Computed values

Compound; Symmetry; Case; Functional; Remark; Result
amorphous 1:1:2 indium-gallium-zinc oxide; -; "In atom (neighbours O at 2.09, 2.12, 2.14, 2.16 and 2.37 Å; nearest metal Ga at 3.08 Å; 4.77 Å from the defect) at an O vacancy with one H 4.7 Å away (charge 0; as H on metal; the missing O was bonded to 1 In and 2 Zn; the metals nearest to the vacant site are In at 1.6 Å, Zn at 2.2 Å, Zn at 2.4 Å, Zn at 3.1 Å and Ga at 3.4 Å)"; r2SCAN; "not checked against measurements; a learned potential made the glass; it may ionize in a larger cell; this method's Ga and In couplings were 30 to 70% too small in two measured radicals; the isotropic part lacks core polarization; this form is never the stable one in HSE06"; "isotropic hyperfine constant A_iso of ¹¹⁵In 316 MHz; principal value of A(¹¹⁵In) with the smallest magnitude 311 MHz; intermediate-magnitude principal value of the ¹¹⁵In hyperfine tensor 312 MHz; ¹¹⁵In A-tensor principal value (largest by absolute value) 325 MHz"
gaseous Co(CO)2(NO)(SMe2)⁺; -; doublet, cation of: dicarbonyl(dimethyl sulfide)(nitrosyl)cobalt; ωB97X-D3(BJ); -; "charge on the Co atom from Hirshfeld population analysis (HPA) 0.13 e; Hirshfeld charge q(CO) of each carbonyl ligand 0.16 e; summed Hirshfeld atomic charges of the NO ligand 0.15 e; q_Hirshfeld(SMe₂) 0.40 e; net Hirshfeld spin population at the Co site 1.71; Hirshfeld spin density on each carbonyl ligand 0.01"
the gas-phase reaction cyclo[C(CHCHO)CHCHCHCH] → cyclo[C(CHCO)CHCHCHCH] + H; -; -; r²SCAN+rVV10//PBE0-D3(BJ); -; enthalpy change for the reaction at 298 K 283.5 kJ mol⁻¹
InF₃(011̄2) slab; -; reaction In* + 3 F* + 2 CF3COOH(g) → In vacancy + InF(CF3COO)2(g) + 2 HF(g) at a top In atom (originally bonded to 6 F), 1.17 nm² supercell; ωB97M-V//r²SCAN+rVV10; r2SCAN+rVV10 missed its lab check on which materials etch; overall reaction energy, normalised to the number of atoms removed 3.97 eV
clean 4H-SiC(112̄0); -; etch step SF6(g) → 4 F (each on 1 Si) + SF2 (on 1 C) (SF6 breaking its S-F bond), 1.07 nm² supercell; r²SCAN+rVV10; not checked against measurements; E_ads before reaction (negative = bound) -0.30 eV
interstitial H near the interface of Al2O3 on Al0.25Ga0.75N(0001); -; 2.4 Å into the Al0.25Ga0.75N from interface 2, the N face, (000-1), of Al0.25Ga0.75N against Al2O3, bonded to 1 N at charge +1, bonded to 2 Al + 1 Ga at charge -1, Fermi level at the VBM of Al0.25Ga0.75N, against H2 molecules; HSE06; "one site in one model; not checked against measurements"; "formation energy of the +1 charge state -1.69 eV; formation energy of the 0 charge state 2.92 eV; formation energy of the -1 charge state 4.83 eV"
diamond(111), with one H on each top C atom, after replacing 13.7 H per nm² by Cl; -; removal of one surface atom as CCl(g), 0.88 nm² cell; r²SCAN+rVV10; "not checked against measurements; an upper bound; its electronic state is in doubt; this coverage is unstable against its neighbours, or a lower structure was missed"; lowest removal energy found among the sites, with any ligands supplied by the surface 5.88 eV
otherwise clean GaSb(110) surface; -; "reaction C(CH3)3* → H* + CH2C(CH3)2(g) (β-hydride elimination; the group's β H atom goes to a surface Sb atom that is bonded to its site) at two bonded surface atoms (Ga-C(CH3)3 and bare Sb), 1.58 nm² supercell"; transition-state theory on RPBE//r²SCAN+rVV10; "not checked against measurements; a lower path may exist"; "log10 k (s⁻¹) for barrier crossing from the initial state of the path, 400 °C 0.2; log10 k (s⁻¹) for barrier crossing from the initial state of the path, 550 °C 2.6; log10 k (s⁻¹) for barrier crossing from the initial state of the path, 700 °C 4.3"
the gas-phase dissociation ScH(OiPr)2⁺ (rearranged) → Sc(OiPr)2⁺ + H; -; -; ωB97M-V//ωB97X-D3(BJ); not checked against measurements; energy change on dissociation at 0 K 1.33 eV
initially bare tetragonal SrTiO3(001), SrO-ended, after replacing 0.8 O per nm² by 2 Cl each; -; removal of one surface atom as SrCl2(g), 1.21 nm² cell; RPBE//r²SCAN+rVV10; "not checked against measurements; an upper bound"; lowest removal energy found among the sites, with any ligands supplied by the surface 4.29 eV
O vacancy near the interface of amorphous Al₂O₃ on single-layer WSe₂; -; in a-Al₂O₃, 3.8 Å from interface 2, site bonded to 3 Al, EF at the monolayer WSe₂ VBM, referenced to molecular O₂; HISS; "one site in one model; a nearby site is lower; a lower state of another sort isn't counted; not checked against measurements"; formation energy of the 0 charge state 6.31 eV
LiF(100) slab; -; ligand transfer F* + SiI4 → I* + SiFI3, which hands I to a top Li atom (originally bonded to 5 F), 1.18 nm² supercell; r²SCAN+rVV10; not checked against measurements; "E_ads before reaction (negative = bound) -0.50 eV; reaction energy from the separated reactants to the adsorbed products, before desorption 0.33 eV; reaction energy ΔE = E(separated products) − E(separated reactants), lowest-energy surface structure found -0.09 eV"
splitting of an adsorbed O₂ molecule into 2 O adatoms on O-precovered Rh(111), initial O coverage 9.9 nm⁻²; -; supercell area of 1.01 nm²; harmonic transition-state theory on RPBE//rev-vdW-DF2; "the layer rearranges into a higher form than its reference, and a lower one may exist; the search may have missed a lower arrangement of the layer"; log10 of the site-normalized backward rate constant in s⁻¹ at unit coverages, 300 °C -2.8
2H-MoTe2; P63/mmc; interstitial Na, with the pure elements as reservoirs; r²SCAN+rVV10 with HSE06 band edges; "a lower state may be missing; not checked against measurements"; "formation energy (EF = Eg/2) -0.14 eV; preferred defect charge q with the electron chemical potential at mid-gap 1 e"
monoclinic BiSbTe₃; P2/m; Ga_Bi center, atomically ordered alloy; r²SCAN+rVV10; -; "nearest-neighbour distance dNN of Ga (neighbour: Te), charge 0 2.70 Å; displacement of Ga from the lattice site in charge state 0 0.37 Å"
HZO; Pc; Sb_Hf center, polar orthorhombic phase, Hf and Zr in alternate (001) planes, charge 0, spin 1/2, about C1 symmetry, nucleus: Sb with 6 O at 2.02 to 2.33 Å, part of the defect and with the most spin; DD-PBE0 on HSE06 geometries; "this charge is never the stable one; the isotropic part lacks core polarization"; "isotropic ¹²¹Sb hyperfine coupling constant 15732 MHz; axial component (A∥ − A_iso)/2 of the antimony-121 hyperfine tensor 82.0 MHz"
non-crystalline Ga-Zn oxide of metal composition Ga:Zn = 1:2; -; "O atom (bonded to 4 Zn; 3.28 Å from the defect) at an O vacancy holding one H (charge +1; as H on metal; the missing O was bonded to 1 Ga and 2 Zn; nearest metals Ga at 1.8 Å, Zn at 1.9 Å, Zn at 2.4 Å, Zn at 3.3 Å and Zn at 3.4 Å)"; r2SCAN; "not checked against measurements; a learned potential made the glass; without the cell's charged background, about 0.2 eV higher per unit of positive charge; with the core hole its sign may differ"; "initial-state oxygen 1s core-electron binding energy minus its mean value in the film without defects 0.54 eV; defect-induced initial-state shift in the O 1s binding energy of the same atom 0.30 eV"
gas-phase insertion pathway from BCl₃ + GeH₂ to BCl₂GeH₂Cl; -; -; collision theory for hard spheres 5 Å across; "not checked against measurements; no saddle was found, and the real rate may be far lower; may be far slower at low pressure; a second search found a slower path, over a saddle"; "decadic logarithm of an upper limit on the reaction rate constant in cm³ per molecule per second at 100 °C in the high-pressure limit -9.5; decadic logarithm of an upper limit on the reaction rate constant in cm³ per molecule per second at 200 °C in the high-pressure limit -9.4; decadic logarithm of an upper limit on the reaction rate constant in cm³ per molecule per second at 300 °C in the high-pressure limit -9.4; decadic logarithm of an upper limit on the reaction rate constant in cm³ per molecule per second at 400 °C in the high-pressure limit -9.4"
monoclinic zirconia; -; nearest-neighbor C_O–Mg_Zr pair, charge +1, spin 1/2, on the O site with 3 Zr at a mean 2.09 Å, about C1 symmetry, nucleus: Zr with 6 O at 2.02 to 2.33 Å and 1 C at 2.36 Å, 2.36 Å from the atom with the most spin; r²SCAN on HSE06 geometries; this charge is never the stable one; "⁹¹Zr nuclear quadrupole coupling constant (NQCC) 35.8 MHz; Voronoi spin population of the atom 0.093 electrons"
Be hopping along the Rh/TiN coincidence interface (Rh(111) ∥ TiN(111), Ti-terminated); -; periodic interface cell with 16:13 surface cells, 13.9° between the lattices, TiN strain -0.4% × -0.4%; PBEsol; "the same calculation in r2SCAN missed its lab check; an idealized interface"; "Be interstitial(cy) migration barrier along [1̄01] 1.65 eV; Be interstitial(cy) migration barrier along [12̄1] 1.65 eV"
HfF₄(1̄11) slab; -; reaction Hf(acac)3* + F* + Sn(acac)2(g) → Hf(acac)4* + SnF(acac)(g) at a top Hf atom (originally bonded to 6 F), 1.78 nm² supercell; RPBE//r²SCAN+rVV10; "not checked against measurements; a state may be metastable; crowded by its periodic images"; ΔE_uptake of the ligand 1.62 eV
amorphous In-Ga-Zn oxide (In:Ga:Zn = 3:2:1); -; "O atom (bonded to 1 In and 2 Ga; 3.98 Å from the defect) at an O vacancy holding one H (charge -1; as H on metal; the missing O was bonded to 1 In, 1 Ga and 1 Zn; nearest metals Zn at 1.9 Å, Ga at 1.9 Å, In at 2.2 Å, Ga at 3.2 Å and In at 3.7 Å)"; LAK on r²SCAN geometries; "such values missed their lab check; a learned potential made the glass; metals trap two of the electrons, and in HSE06 such forms are almost never as stable as charge +1"; ¹⁷O C_Q 4.30 MHz
gas-phase ligand-exchange reaction (C5H5)Mo(CO)2(C3H5) + SiH(CH₃)₃ → (C5H5)Mo(CO)2H + Si(CH₂CHCH₂)(CH₃)₃; -; -; ωB97X-D3(BJ); -; "internuclear separation of the reacting Mo–C bond in the first reactant 2.20 Å; Mayer bond order in reactant 1 of the Mo–C bond involved in the reaction 1.98; Hirshfeld charge of Mo in the first reactant 0.38 e; reacting Si-H bond distance in reactant 2 1.49 Å; second-reactant Mayer bond order for the Si–H bond that undergoes reaction 0.94; charge on the silicon centre in the second reactant by Hirshfeld partitioning 0.36 e"
InGaZnO4 (R3m) with W on 6.25% of the Zn sites (7.7×10²⁰ cm⁻³); -; crystal with Ga and Zn in separate layers, periodic array of neutral dopants, at the undoped r2SCAN lattice, site symmetry 3m, no spin-orbit coupling; TASK on r²SCAN geometries; not checked against measurements; Fermi level position with respect to the conduction band edge (EF − Ec) 1.321 eV